At the r2SCAN+U+V level, FeSnS3 [Cc] (element: Fe) shows an average U value from linear response theory with r²SCAN of 6.05 eV and an average intersite interaction V with the ligands from r2SCAN linear-response theory of 0.33 eV.

According to r2SCAN+U+V, V3Re2F15 [C2, no. 5] (element: V) has an average U value from linear response theory with r²SCAN of 6.64 eV and an average intersite interaction V with the ligands from r2SCAN linear-response theory of 1.87 eV.

According to r2SCAN+U+V, AlCrVS4 [Pmc2_1, no. 26] (element: Cr) has an average U value from linear response theory with r²SCAN of 5.59 eV and an average intersite interaction V with the ligands from r2SCAN linear-response theory of 0.30 eV.

At the r2SCAN+U+V level, Li4MnFe3O8 [C2/m, no. 12] shows an average U value from linear response theory with r²SCAN of 4.76 eV and an average intersite interaction V with the ligands from r2SCAN linear-response theory of 0.77 eV.

At the r2SCAN+U+V level, FeClF2 [P4_2/mnm, no. 136] (element: Fe) shows an average U value from linear response theory with r²SCAN of 4.40 eV and an average intersite interaction V with the ligands from r2SCAN linear-response theory of 0.52 eV.

At the r2SCAN+U+V level, CoFe2O2F4 [P4_2/mnm, no. 136] (element: Co) shows an average U value from linear response theory with r²SCAN of 7.22 eV and an average intersite interaction V with the ligands from r2SCAN linear-response theory of 1.03 eV.

At the r2SCAN+U+V level, FeCrBr4 [Pc, no. 7] (element: Cr) shows an average U value from linear response theory with r²SCAN of 5.19 eV and an average intersite interaction V with the ligands from r2SCAN linear-response theory of 0.18 eV.

According to r2SCAN+U+V, Cs2NiPdF6 [P4/mmm, no. 123] (element: Pd) has an average U value from linear response theory with r²SCAN of 5.07 eV and an average intersite interaction V with the ligands from r2SCAN linear-response theory of 1.53 eV.

At the r2SCAN+U+V level, BiMnO2Br [P4mm, no. 99] (element: Mn) shows an average U value from linear response theory with r²SCAN of 5.97 eV and an average intersite interaction V with the ligands from r2SCAN linear-response theory of 0.82 eV.

At the r2SCAN+U+V level, cesium hexafluorocobaltate(IV) (Cs2CoF6) [Fm-3m, no. 225] (element: Co) shows an average U value from linear response theory with r²SCAN of 5.47 eV and an average intersite interaction V with the ligands from r2SCAN linear-response theory of 1.65 eV.

At the r2SCAN+U+V level, TlMn2ScSe4 [P-3m1, no. 164] (element: Mn) shows an average U value from linear response theory with r²SCAN of 5.37 eV and an average intersite interaction V with the ligands from r2SCAN linear-response theory of 0.44 eV.

According to r2SCAN+U+V, manganese(II) chloride (MnCl2) [P-1, no. 2] (element: Mn) has an average U value from linear response theory with r²SCAN of 4.37 eV and an average intersite interaction V with the ligands from r2SCAN linear-response theory of 0.08 eV.

According to r2SCAN+U+V, chromium(II) chloride (CrCl2) [Pnnm, no. 58] (element: Cr) has an average U value from linear response theory with r²SCAN of 5.22 eV and an average intersite interaction V with the ligands from r2SCAN linear-response theory of 0.14 eV.

According to r2SCAN+U+V, ErFeO3 [Pnma] has an average U value from linear response theory with r²SCAN of 5.38 eV and an average intersite interaction V with the ligands from r2SCAN linear-response theory of 0.81 eV.

At the r2SCAN+U+V level, chromium(III) fluoride (CrF3) [R-3c, no. 167] (element: Cr) shows an average U value from linear response theory with r²SCAN of 5.60 eV and an average intersite interaction V with the ligands from r2SCAN linear-response theory of 1.31 eV.

According to r2SCAN+U+V, MgMnCl4 [Fdd2, no. 43] (element: Mn) has an average U value from linear response theory with r²SCAN of 4.49 eV and an average intersite interaction V with the ligands from r2SCAN linear-response theory of 0.08 eV.

According to r2SCAN+U+V, CoWCl5 [C2/m] (element: W) has an average U value from linear response theory with r²SCAN of 2.88 eV and an average intersite interaction V with the ligands from r2SCAN linear-response theory of 0.20 eV.

According to r2SCAN+U+V, Mn2CrI6 [P2_1/c, no. 14] (element: Cr) has an average U value from linear response theory with r²SCAN of 5.07 eV and an average intersite interaction V with the ligands from r2SCAN linear-response theory of 0.03 eV.

At the r2SCAN+U+V level, rubidium ferrite (RbFeO2) [I-42d, no. 122] (element: Fe) shows an average U value from linear response theory with r²SCAN of 5.80 eV and an average intersite interaction V with the ligands from r2SCAN linear-response theory of 1.63 eV.

According to r2SCAN+U+V, LiFeCl4 [Fdd2, no. 43] (element: Fe) has an average U value from linear response theory with r²SCAN of 4.14 eV and an average intersite interaction V with the ligands from r2SCAN linear-response theory of 0.04 eV.

According to r2SCAN+U+V, potassium nickel trichloride (KNiCl3) [Pm-3m, no. 221] (element: Ni) has an average U value from linear response theory with r²SCAN of 5.93 eV and an average intersite interaction V with the ligands from r2SCAN linear-response theory of 0.40 eV.

At the r2SCAN+U+V level, vanadium(III) oxyfluoride (VOF) [P4_12_12, no. 92] (element: V) shows an average U value from linear response theory with r²SCAN of 6.09 eV and an average intersite interaction V with the ligands from r2SCAN linear-response theory of 1.38 eV.

At the r2SCAN+U+V level, LiCoFeF6 [P321] (element: Co) shows an average U value from linear response theory with r²SCAN of 6.26 eV and an average intersite interaction V with the ligands from r2SCAN linear-response theory of 0.88 eV.

At the r2SCAN+U+V level, Mn2FeCl6 [Pnnm, no. 58] (element: Mn) shows an average U value from linear response theory with r²SCAN of 4.67 eV and an average intersite interaction V with the ligands from r2SCAN linear-response theory of 0.15 eV.